Calculations on a Zn atom (bonded to 5 O; 3.86 Å from the defect) at an O vacancy holding one H (charge +1; as H on metal; the missing O was bonded to 2 In and 2 Zn; nearest metals Zn at 1.8 Å, Zn at 1.8 Å, In at 2.6 Å, In at 2.7 Å and Ga at 2.8 Å) in amorphous InGaZnO4 (cooled at 270 K/ps) with HSE06 on r2SCAN geometries (remark: such values missed their lab check; a learned potential made the glass) yield a nuclear quadrupole coupling constant C_Q of ⁶⁷Zn of -18.3 MHz.